HSE06 ΔSCF on r²SCAN+rVV10 geometries gives an F atom (in F5Mo; bonded to Mo; F-Mo 1.88 Å; one of 4 alike) of reacted MoF6 (split into F5Mo (on O) and F (on Hf)) on aminated monoclinic HfO2(001) slab with 3.8 NH2 and 3.8 OH per nm², both in bridge sites (coverage 0.95 per nm²) (remark: not checked against measurements; the surface is metastable, as it has a lower form; other products may be lower) a F 1s core-electron binding energy shift (ΔCEBE) relative to F bound to Mo in an isolated MoF6 molecule of -3.76 eV.